* BaAu (150) (Cmcm): r2SCAN surface energy 0.49 J/m^2
* GeClF (P213), (100) surface: r2SCAN surface energy 0.06 J/m^2
* CaMnB4 (Cmmm), (111) surface: r2SCAN surface energy 2.10 J/m^2
* PdBi (P63/mmc), (20-21) surface: r2SCAN (remark: perhaps lowered by a distortion) surface energy 0.69 J/m^2
* KNa11Al4F24 (R3), (0001) surface: r2SCAN surface energy 0.41 J/m^2
* TiNbN2 (P63/mmc), (10-13) surface: PBEsol surface energy 2.06 J/m^2
* MgPdO3 (0001) (R3c): r2SCAN+rVV10 (remark: may be polar) surface energy 2.26 J/m^2
* NaGe2Br5 (10-1) (C2): r2SCAN+rVV10 surface energy 0.14 J/m^2
* MgNiTiO(PO4)2 (010) (Pnma): r2SCAN+U surface energy 1.12 J/m^2
* MgRhGa (0001) (P-3m1): r2SCAN surface energy 0.89 J/m^2
* Zn2GaO2N (11-20) (P6_3mc): r2SCAN surface energy 1.45 J/m^2
* HfO2 (111) (Pbca): r2SCAN surface energy 1.37 J/m^2
* NaZnSb (010) (Pbca): r2SCAN surface energy 0.45 J/m^2
* Zr3B2N2 (P-6m2), (10-12) surface: r2SCAN surface energy 2.36 J/m^2
* PaCoPb (110) (F-43m), spin-restricted: r2SCAN surface energy 1.22 J/m^2
* Ba2HgF6 (10-10) (P-3m1): r2SCAN (remark: perhaps lowered by a distortion) surface energy 0.40 J/m^2
* triclinic Gd2Si2O7 (01-1): r2SCAN surface energy 1.16 J/m^2
* WC-type VN (30-31) (P-6m2): r2SCAN surface energy 3.32 J/m^2
* Cu9Zn2Si2 (310) (I-43m): r2SCAN surface energy 1.53 J/m^2
* Lu2Sc2SiBiTe2 (201) (C2/m): r2SCAN surface energy 0.80 J/m^2
* InGaSe3 (110) (Cm): r2SCAN+rVV10 surface energy 0.49 J/m^2
* YCrB4 (Pbam), (211) surface: r2SCAN+rVV10 surface energy 2.83 J/m^2
* Hf2TaPt6 (110) (Cmcm): r2SCAN surface energy 1.92 J/m^2
* LiNbO3-type ZnTiO3 (11-26) (R3c): r2SCAN surface energy 1.30 J/m^2
* NaIn5Te8 (110) (I-4m2): r2SCAN+rVV10 surface energy 0.42 J/m^2
* TaCuSi (001) (I4/mmm): r2SCAN surface energy 2.06 J/m^2
* Ni3Te4 (0001) (R-3m), spin-restricted: r2SCAN+rVV10 surface energy 0.31 J/m^2
* Hf3CuBe2Ge3 (P-62m), (21-31) surface: r2SCAN surface energy 1.91 J/m^2
* BiMgSe2 (11-26) (R-3m): r2SCAN+rVV10 (remark: perhaps lowered by a distortion) surface energy 0.13 J/m^2
* Cs3Mo2N5 (11-20) (R-3c): r2SCAN surface energy 0.77 J/m^2
* MgSb4O11 (C2), (100) surface: r2SCAN surface energy 1.52 J/m^2
* spinel-type Li2MoO4 (110): PBEsol surface energy 0.46 J/m^2